According to r²SCAN+rVV10, an anatase TiO2 supercell of 16 formula units with 1 Sb substituting for Ti and 1 N for O (lowest-energy configuration found, zero stress, space group Pm, axes of the ideal anatase cell with a ≤ b) (remark: not checked against measurements; includes local shifts around the defects) has a mean Ti polar displacement ⟨u_a⟩ of 0.000 Å, a b component of the average Ti polar displacement of 0.000 Å, an average polar displacement of Ti along c of 0.009 Å and an ionic polarization calculated from formal charges of 1.4 μC/cm².
According to GGA-PBEsol, a BaTiO3–CaTiO3 perovskite superlattice with (111) orientation (repeated bilayers of 3 and 1 cation planes, free of stress, P1 symmetry, pseudocubic axes a, b, c from shortest to longest) (remark: not checked against measurements) has a mean Ti polar displacement ⟨u_a⟩ of 0.002 Å, a b component of the average Ti polar displacement of 0.045 Å and an average polar displacement of Ti along c of 0.191 Å.
At the DFT-LDA level, perovskite BaTiO3 with 1 Y for Ti and 1 F for O in 8 formula units (lowest arrangement found, stress-free, space group P1, pseudocubic axes a ≤ b ≤ c) (remark: not checked against measurements; includes local shifts around the defects) shows a mean Ti polar displacement ⟨u_a⟩ of 0.089 Å and a b component of the average Ti polar displacement of 0.127 Å.
At the GGA-PBEsol level, Y/P co-substituted rutile TiO2 (1 Y and 1 P per 16 f.u., each replacing one Ti) (most stable ordering identified (P1), optimized at zero stress, undistorted rutile axes labeled so that a ≤ b) (remark: not checked against measurements; the rutile cell can't hold a distortion that may lower it; undoped rutile TiO2 comes out much too soft; includes local shifts around the defects) shows a mean Ti polar displacement ⟨u_a⟩ of 0.014 Å, a b component of the average Ti polar displacement of 0.032 Å and an average polar displacement of Ti along c of 0.058 Å.
According to GGA-PBEsol, (Er, H) co-doped rutile TiO2 (1 Ti-site Er and 1 interstitial H in 16 f.u.) (most stable ordering identified (P1), optimized at zero stress, undistorted rutile axes labeled so that a ≤ b) (remark: not checked against measurements; the rutile cell can't hold a distortion that may lower it; undoped rutile TiO2 comes out much too soft; includes local shifts around the defects) has a mean Ti polar displacement ⟨u_a⟩ of 0.022 Å, a b component of the average Ti polar displacement of 0.017 Å and an average polar displacement of Ti along c of 0.040 Å.
At the DFT-LDA level, BaTiO3 (perovskite, 8 f.u.) with 1 Ga-for-Ti and 1 Ta-for-Ti substitutions (minimum-energy configuration among those sampled, fully optimized, Cm symmetry, a ≤ b ≤ c in pseudocubic notation) (remark: not checked against measurements; includes local shifts around the defects) shows a mean Ti polar displacement ⟨u_a⟩ of 0.046 Å, a b component of the average Ti polar displacement of 0.046 Å and an average polar displacement of Ti along c of 0.085 Å.
At the DFT-LDA level, rutile TiO2 with 1 Zn for Ti and 2 Ta for Ti in 16 formula units (lowest arrangement found, stress-free, space group Cm, the ideal rutile cell's axes a ≤ b) (remark: not checked against measurements; the rutile cell can't hold a distortion that may lower it; functionals disagree on how polar it is; undoped rutile TiO2 comes out much too soft; includes local shifts around the defects) shows a mean Ti polar displacement ⟨u_a⟩ of 0.009 Å, a b component of the average Ti polar displacement of 0.009 Å and an average polar displacement of Ti along c of 0.004 Å.
According to DFT-LDA, the Ruddlesden-Popper phase Sr4Ti3O10 with 1 Pb substituted for Sr in a cell of 2 formula units (σ = 0, SG P1, aristotype RP axes, a ≤ b) (remark: not checked against measurements; includes local shifts around the defects) has a mean Ti polar displacement ⟨u_a⟩ of 0.001 Å, a b component of the average Ti polar displacement of 0.021 Å and an average polar displacement of Ti along c of 0.010 Å.
According to DFT-LDA, perovskite BaTiO3:La,Ga (1 La_Ba + 1 Ga_Ti per 8 f.u.) (single SQS, zero stress, space group R3m, pseudocubic axes a ≤ b ≤ c) (remark: not checked against measurements; includes local shifts around the defects) has a mean Ti polar displacement ⟨u_a⟩ of 0.046 Å, a b component of the average Ti polar displacement of 0.046 Å and an average polar displacement of Ti along c of 0.046 Å.
At the r²SCAN+rVV10 level, a (110) superlattice of perovskite BaTiO3 and BaSnO3 (1 and 1 cation planes in turn, stress-free, space group P4mm, pseudocubic axes a ≤ b) (remark: not checked against measurements) shows a mean Ti polar displacement ⟨u_a⟩ of 0.000 Å, a b component of the average Ti polar displacement of 0.000 Å, an average polar displacement of Ti along c of 0.179 Å and an ionic polarization calculated from formal charges of 13.0 μC/cm².
According to DFT-LDA, Ruddlesden-Popper Sr4Ti3O10 with 4 Pb for Sr in 2 formula units (lowest arrangement found, stress-free, space group P1, the ideal Ruddlesden-Popper cell's axes a ≤ b) (remark: not checked against measurements; includes local shifts around the defects) has a mean Ti polar displacement ⟨u_a⟩ of 0.000 Å, a b component of the average Ti polar displacement of 0.021 Å and an average polar displacement of Ti along c of 0.003 Å.
According to DFT-LDA, anatase TiO2 with 1 Sc for Ti and 1 Cl for O in 16 formula units (lowest arrangement found, stress-free, space group Pm, the ideal anatase cell's axes a ≤ b) (remark: not checked against measurements; includes local shifts around the defects) has a mean Ti polar displacement ⟨u_a⟩ of 0.040 Å, a b component of the average Ti polar displacement of 0.000 Å and an average polar displacement of Ti along c of 0.006 Å.